| compound | system | theory | remark | SD over atoms of the Ga 1s chemical shift (initial state) [eV] | most negative Ga 1s core-level binding-energy shift from the average (initial-state approximation) [eV] | highest initial-state Ga 1s binding energy minus the mean for the same atoms [eV] |
|---|---|---|---|---|---|---|
| a-InGaZnO (In:Ga:Zn = 1:1:2) | 18 Ga atoms, defect-free, quenched sample 2 | r2SCAN | not checked against measurements; a learned potential made the glass | 0.28 | -0.75 | 0.52 |
| InGaZnO4 (amorphous) | 24 Ga atoms, defect-free, quenched sample 2 | r2SCAN | not checked against measurements; a learned potential made the glass | 0.25 | -0.68 | 0.41 |
| a-InGaZnO (In:Ga:Zn = 2:2:1) | 28 Ga atoms, defect-free, quenched sample 5 | r2SCAN | not checked against measurements; a learned potential made the glass | 0.25 | -0.39 | 0.49 |
| amorphous In-Ga mixed oxide with a molar In-to-Ga ratio of 3:1 | 18 Ga atoms, defect-free, quenched sample 4 | r2SCAN | not checked against measurements; a learned potential made the glass | 0.22 | -0.52 | 0.36 |